First-principles data

Q: What does DFT (r2SCAN) give for Eu2Co2SiN in Immm (remark: the magnetic order is undecided)?
A: The highest magnetic moment on any atom is 6.59 μB, the magnetization is 1.32 T, the magnitude of the spin polarization at the Fermi level is 64 % and the ferromagnetic stabilization energy relative to the lowest competing magnetic order is -9 meV per magnetic atom.